Simulation summary

trigonal GaInNSb in P3m1, biaxially strained by +1% in the (0001) plane
functional: DFT (PBEsol)
remark: doubtful
Fermi velocity averaged over the Fermi surface: 3.951 10⁵ m/s

trigonal Ag₂AlCu in P3m1
functional: DFT (PBEsol)
remark: doubtful
Fermi velocity averaged over the Fermi surface: 9.290 10⁵ m/s

α-manganese(II) telluride in P6₃/mmc, (0001) plane strained biaxially by -3%, remaining dimensions unchanged
functional: DFT (LDA)
Fermi velocity averaged over the Fermi surface: 3.257 10⁵ m/s
max. atomic spin moment m_s: 3.971 Bohr magnetons
strain energy: 15.98 meV per atom
mean in-plane stress (negative in compression): -3.932 GPa
experiment: unstrained MnTe (NiAs type, P63/mmc): ordered moment 5 μB (for Mn)

rhombohedral MgPd in R3̄m
functional: DFT (PBE)
remark: doubtful
Fermi velocity averaged over the Fermi surface: 8.780 10⁵ m/s

NaSn3 in Pm-3m, -1.2% uniaxial strain along [001]
functional: PW91
remark: doubtful
Fermi velocity averaged over the Fermi surface: 7.051 10⁵ m/s

hexagonal BCIn in P6̄m2
functional: rev-vdW-DF2
Fermi velocity averaged over the Fermi surface: 7.518 10⁵ m/s

hexagonal titanium mononitride in P6₃/mmc, same cell size and shape as HfN
functional: DFT (PBEsol)
remark: doubtful
Fermi velocity averaged over the Fermi surface: 2.913 10⁵ m/s

rhombohedral AsBInSb in R3m
functional: DFT (PBE)
Fermi velocity averaged over the Fermi surface: 9.533 10⁵ m/s